First-principles data

monoclinic zirconia, Zr-site Ca complexed with Zr-site Si (CaZr–SiZr), charge -1, spin 1/2, about C1 symmetry, nucleus: Zr with 7 O at 2.07 to 2.26 Å, 2.26 Å from the atom with the most spin by r2SCAN on HSE06 geometries (remark: this charge is never the stable one) → quadrupole interaction constant eQV_zz/h for zirconium-91 -34.1 MHz, Voronoi spin population of the atom -0.015 electrons
HfZrO4 [Pc], Si on Hf's site next to Si on Hf's site, polar orthorhombic phase, Hf and Zr in alternate (001) planes, charge +1, spin 1/2, about C1 symmetry, nucleus: Zr with 7 O at 2.04 to 2.33 Å, 2.33 Å from the atom with the most spin by DD-PBE0 on HSE06 geometries (remark: a lower, rearranged state exists) → quadrupole interaction constant eQV_zz/h for zirconium-91 -36.3 MHz, Voronoi spin population of the atom -0.006 electrons